Calculated properties

With r²SCAN+rVV10 on rev-vdW-DF2 geometries, we obtain for an ordered monolayer of the amine C10H6F17N (R-NH2 → RNH2*, R = 1H,1H,2H,2H-perfluorodecyl) on clean Ta(110) (3.26 × 10¹⁴ molecules/cm², 1 per cell) (remark: this kind of calculation missed its lab check; such changes were mostly too negative) a work-function modification Δϕ due to the coating of -1.41 eV.

Calculations on an ordered monolayer of the alcohol C12H26O (R-OH → RO* + H*, R = dodecyl, H* on a surface anion) on clean rutile GeO2(110) (4.2 × 10¹⁴ molecules/cm², 3 per cell) with optB88-vdW on rev-vdW-DF2 geometries (remark: this kind of calculation missed its lab check; sensitive to the slab's thickness; such changes were mostly too negative; protons moved, so the layer isn't quite the equation's product) yield a vacuum level shift ΔE_vac on coating, excluding band bending of -2.23 eV.

With BEEF-vdW on rev-vdW-DF2 geometries, we obtain for an ordered monolayer of the phosphonic acid C18H39O3P (R-PO(OH)2 → RPO3H* + H*, R = octadecyl, H* on a surface anion) on unfunctionalized AlN(10-10) (3.24 × 10¹⁴ molecules/cm², 1 per cell) (remark: this kind of calculation missed its lab check; such changes were mostly too negative; protons moved, so the layer isn't quite the equation's product) a vacuum level shift ΔE_vac on coating, excluding band bending of 0.88 eV.

With BEEF-vdW on rev-vdW-DF2 geometries, we obtain for an ordered monolayer of the carboxylic acid C13H26O2 (R-COOH → RCOO* + ½ H2, R = dodecyl) on bare ZrN(100) (3.82 molecules per nm², 2 per cell) (remark: this kind of calculation missed its lab check; such changes were mostly too negative) a work-function modification Δϕ due to the coating of 0.24 eV.

With r²SCAN+rVV10 on rev-vdW-DF2 geometries, we obtain for an ordered monolayer of the thiol C8H18S (R-SH → RS* + H*, R = octyl, H* on a surface anion) on bare tetragonal SrTiO3(001), SrO-ended (3.3 × 10¹⁴ molecules/cm², 1 per cell) (remark: this kind of calculation missed its lab check; such changes were mostly too negative) a vacuum level shift ΔE_vac on coating, excluding band bending of 2.59 eV.

Calculations on an ordered monolayer of the sulfonic acid C12H26O3S (R-SO3H → RSO3* + H*, R = dodecyl, H* on a surface anion) on bare GaN(10-10) (4.06 molecules per nm², 2 per cell) with BEEF-vdW on rev-vdW-DF2 geometries (remark: this kind of calculation missed its lab check; such changes were mostly too negative) yield a vacuum level shift ΔE_vac on coating, excluding band bending of 0.03 eV.

Calculations on an ordered monolayer of the phosphonic acid C2H7O3P (R-PO(OH)2 → RPO3H* + ½ H2, R = ethyl) on clean Pt(111) (5 × 10¹⁴ molecules/cm², 1 per cell) with BEEF-vdW on rev-vdW-DF2 geometries (remark: this kind of calculation missed its lab check; such changes were mostly too negative; includes a rearrangement of the surface) yield a work-function modification Δϕ due to the coating of -2.17 eV.

Calculations on an ordered monolayer of the carboxylic acid C12H25NO2 (R-COOH → RCOO* + ½ H2, R = 11-aminoundecyl) on unfunctionalized RuAl(110) (3.99 × 10¹⁴ molecules/cm², 1 per cell) with BEEF-vdW on rev-vdW-DF2 geometries (remark: this kind of calculation missed its lab check; r2SCAN+rVV10's magnetism here may be an artefact; such changes were mostly too negative) yield a work-function modification Δϕ due to the coating of -2.11 eV.

Calculations on an ordered monolayer of the amine C10H6F17N (R-NH2 → RNH2*, R = 1H,1H,2H,2H-perfluorodecyl) on unfunctionalized TiN(100) (2.8 × 10¹⁴ molecules/cm², 1 per cell) with r²SCAN+rVV10 on rev-vdW-DF2 geometries (remark: this kind of calculation missed its lab check; such changes were mostly too negative) yield a work-function modification Δϕ due to the coating of -0.47 eV.

With rev-vdW-DF2, we obtain for an ordered monolayer of the phosphonic acid C18H39O3P (R-PO(OH)2 → RPO3H* + H*, R = octadecyl, H* on a surface anion) on bare monoclinic ZrO2(001) (3.73 molecules per nm², 1 per cell) (remark: this kind of calculation missed its lab check; such changes were mostly too negative; the surface may rebuild to a lower form; includes a rearrangement of the surface) a vacuum level shift ΔE_vac on coating, excluding band bending of -1.28 eV.

With optB88-vdW on rev-vdW-DF2 geometries, we obtain for an ordered monolayer of the phosphonic acid C11H25O4P (R-PO(OH)2 → RPO3H* + ½ H2, R = 11-hydroxyundecyl) on clean Au(111) (4.58 × 10¹⁴ molecules/cm², 1 per cell) (remark: this kind of calculation missed its lab check; such changes were mostly too negative; noisy by about 0.05 eV; without the herringbone reconstruction) a work-function modification Δϕ due to the coating of -0.87 eV.

Calculations on an ordered monolayer of the thiol C7H8S (R-SH → RS* + H*, R = benzyl, H* on a surface anion) on unpassivated (10-10) face of wurtzite ZnO (3.98 × 10¹⁴ molecules/cm², 2 per cell) with BEEF-vdW on rev-vdW-DF2 geometries (remark: this kind of calculation missed its lab check; such changes were mostly too negative) yield a vacuum level shift ΔE_vac on coating, excluding band bending of -0.50 eV.

Calculations on an ordered monolayer of the carboxylic acid C7HF5O2 (R-COOH → RCOO* + ½ H2, R = pentafluorophenyl) on clean Ru(0001) (3.97 × 10¹⁴ molecules/cm², 2 per cell) with rev-vdW-DF2 (remark: this kind of calculation missed its lab check; such changes were mostly too negative) yield a work-function modification Δϕ due to the coating of -0.02 eV.

With BEEF-vdW on rev-vdW-DF2 geometries, we obtain for an ordered monolayer of the phosphonic acid C8H19O3P (R-PO(OH)2 → RPO3H* + ½ H2, R = octyl) on clean Re(0001) (3.81 × 10¹⁴ molecules/cm², 1 per cell) (remark: this kind of calculation missed its lab check; such changes were mostly too negative) a work-function modification Δϕ due to the coating of -2.30 eV.

Calculations on an ordered monolayer of the carboxylic acid C11H5F17O2 (R-COOH → RCOO* + ½ H2, R = 1H,1H,2H,2H-perfluorodecyl) on clean Ag(111) (2.78 × 10¹⁴ molecules/cm², 1 per cell) with r²SCAN+rVV10 on rev-vdW-DF2 geometries (remark: this kind of calculation missed its lab check; such changes were mostly too negative) yield a work-function modification Δϕ due to the coating of 1.29 eV.

Calculations on an ordered monolayer of the sulfonic acid C8H18O3S (R-SO3H → RSO3* + H*, R = octyl, H* on a surface anion) on bare α-Al2O3(1-102) (2.74 molecules per nm², 2 per cell) with optB88-vdW on rev-vdW-DF2 geometries (remark: this kind of calculation missed its lab check; such changes were mostly too negative) yield a vacuum level shift ΔE_vac on coating, excluding band bending of -0.25 eV.

Calculations on an ordered monolayer of the amine C18H39N (R-NH2 → RNH2*, R = octadecyl) on clean Cu(110) (4.46 × 10¹⁴ molecules/cm², 2 per cell) with rev-vdW-DF2 (remark: this kind of calculation missed its lab check; such changes were mostly too negative; a thicker slab binds a little more weakly) yield a work-function modification Δϕ due to the coating of -2.52 eV.

Calculations on an ordered monolayer of the aminosilane C11H19NSi (O-H* + R-SiMe2(NMe2) → O-SiMe2R* + HNMe2, R = benzyl) on 4H-SiC(0001), with one OH on each top Si atom (2.04 molecules per nm², 1 per cell) with BEEF-vdW on rev-vdW-DF2 geometries (remark: this kind of calculation missed its lab check; on the hexagonally stacked one of this polytype's two terraces; such changes were mostly too negative; the uncoated slab has two close forms, which differ in work function) yield a vacuum level shift ΔE_vac on coating, excluding band bending of 0.28 eV.

Calculations on an ordered monolayer of the amine C4H11N (R-NH2 → RNH2*, R = butyl) on clean β-Mo2N (001) surface (5.54 × 10¹⁴ molecules/cm², 1 per cell) with rev-vdW-DF2 (remark: this kind of calculation missed its lab check; r2SCAN+rVV10's magnetism here may be an artefact; such changes were mostly too negative; its size may be too small, as electrons can leak through the layer) yield a work-function modification Δϕ due to the coating of -2.52 eV.

Calculations on an ordered monolayer of the thiol C10H5F17S (R-SH → RS* + ½ H2, R = 1H,1H,2H,2H-perfluorodecyl) on bare tetragonal W2N(001), of the β-Mo2N type (2.18 × 10¹⁴ molecules/cm², 2 per cell) with BEEF-vdW on rev-vdW-DF2 geometries (remark: this kind of calculation missed its lab check; such changes were mostly too negative) yield a work-function modification Δϕ due to the coating of -0.37 eV.

With rev-vdW-DF2, we obtain for an ordered monolayer of the carboxylic acid C12H24O3 (R-COOH → RCOO* + ½ H2, R = 11-hydroxyundecyl) on bare Al(111) (4.84 molecules per nm², 1 per cell) (remark: this kind of calculation missed its lab check; such changes were mostly too negative; a thicker slab binds a little more weakly; its size may be too small, as electrons may leak into the layer) a work-function modification Δϕ due to the coating of -2.46 eV.

Calculations on an ordered monolayer of the alcohol C18H38O (R-OH → RO* + H*, R = octadecyl, H* on a surface anion) on clean β-Ga2O3 (010) surface (4.37 × 10¹⁴ molecules/cm², 3 per cell) with BEEF-vdW on rev-vdW-DF2 geometries (remark: this kind of calculation missed its lab check; such changes were mostly too negative) yield a vacuum level shift ΔE_vac on coating, excluding band bending of -1.75 eV.

With r²SCAN+rVV10 on rev-vdW-DF2 geometries, we obtain for an ordered monolayer of the amine C10H6F17N (R-NH2 → RNH2*, R = 1H,1H,2H,2H-perfluorodecyl) on unfunctionalized NiAl(110) (2.47 × 10¹⁴ molecules/cm², 2 per cell) (remark: this kind of calculation missed its lab check; such changes were mostly too negative) a work-function modification Δϕ due to the coating of -1.24 eV.

With BEEF-vdW on rev-vdW-DF2 geometries, we obtain for an ordered monolayer of the thiol C6H5F9S (R-SH → RS* + H*, R = 1H,1H,2H,2H-perfluorohexyl, H* on a surface anion) on bare anatase TiO2(101) (2.07 molecules per nm², 2 per cell) (remark: this kind of calculation missed its lab check; such changes were mostly too negative; protons moved, so the layer isn't quite the equation's product) a vacuum level shift ΔE_vac on coating, excluding band bending of -0.72 eV.

With rev-vdW-DF2, we obtain for an ordered monolayer of the thiol C6H6S (R-SH → RS* + H*, R = phenyl, H* on a surface anion) on unfunctionalized RuO2(110) (3.4 × 10¹⁴ molecules/cm², 2 per cell) (remark: this kind of calculation missed its lab check; r2SCAN+rVV10's magnetism here may be an artefact; such changes were mostly too negative; without spin, though the layer may be magnetic) a work-function modification Δϕ due to the coating of -1.27 eV.

Calculations on an ordered monolayer of the amine C4H11N (R-NH2 → RNH2*, R = butyl) on bare CoSi2(111), ending in a Si-Co-Si trilayer (4.1 × 10¹⁴ molecules/cm², 2 per cell) with r²SCAN+rVV10 on rev-vdW-DF2 geometries (remark: this kind of calculation missed its lab check; such changes were mostly too negative; not every molecule is bonded to the surface) yield a work-function modification Δϕ due to the coating of -2.46 eV.

Calculations on an ordered monolayer of the alcohol C10H5F17O (R-OH → RO* + ½ H2, R = 1H,1H,2H,2H-perfluorodecyl) on clean Ni(111) (2.75 × 10¹⁴ molecules/cm², 1 per cell) with BEEF-vdW on rev-vdW-DF2 geometries (remark: this kind of calculation missed its lab check; such changes were mostly too negative) yield a work-function modification Δϕ due to the coating of -0.05 eV.

With optB88-vdW on rev-vdW-DF2 geometries, we obtain for an ordered monolayer of the carboxylic acid C7H6O2 (R-COOH → RCOO* + ½ H2, R = phenyl) on clean W(110) (4.04 × 10¹⁴ molecules/cm², 2 per cell) (remark: this kind of calculation missed its lab check; such changes were mostly too negative; noisy by about 0.05 eV; a carboxylate has bent over, and binds through its carbon too; a ring has leant over, and binds through its carbons) a work-function modification Δϕ due to the coating of -1.51 eV.

With BEEF-vdW on rev-vdW-DF2 geometries, we obtain for an ordered monolayer of the alcohol C10H5F17O (R-OH → RO* + H*, R = 1H,1H,2H,2H-perfluorodecyl, H* on a surface anion) on clean rutile SnO2(110) (2.33 × 10¹⁴ molecules/cm², 1 per cell) (remark: this kind of calculation missed its lab check; sensitive to the slab's thickness; such changes were mostly too negative) a vacuum level shift ΔE_vac on coating, excluding band bending of -0.23 eV.

With r²SCAN+rVV10 on rev-vdW-DF2 geometries, we obtain for an ordered monolayer of the phosphonic acid C18H39O3P (R-PO(OH)2 → RPO3H* + ½ H2, R = octadecyl) on clean Pd(111) (4.36 × 10¹⁴ molecules/cm², 2 per cell) (remark: this kind of calculation missed its lab check; r2SCAN+rVV10's magnetism here may be an artefact; such changes were mostly too negative; without spin, though the layer may be magnetic) a work-function modification Δϕ due to the coating of -1.44 eV.

Calculations on an ordered monolayer of the thiol C8H18S (R-SH → RS* + ½ H2, R = octyl) on bare WC(0001), ending in W (3.9 molecules per nm², 2 per cell) with rev-vdW-DF2 (remark: this kind of calculation missed its lab check; such changes were mostly too negative) yield a work-function modification Δϕ due to the coating of -2.17 eV.

With r²SCAN+rVV10 on rev-vdW-DF2 geometries, we obtain for an ordered monolayer of the silanetriol C18H40O3Si (O-H* + R-Si(OH)3 → O-Si(OH)2R* + H2O, R = octadecyl) on monoclinic HfO2(-111), hydroxylated with 2.3 singly coordinated (terminal) OH and 2.3 bridging OH per nm² (4.58 × 10¹⁴ molecules/cm², 2 per cell) (remark: this kind of calculation missed its lab check; such changes were mostly too negative; the silanes aren't cross-linked) a vacuum level shift ΔE_vac on coating, excluding band bending of 0.01 eV.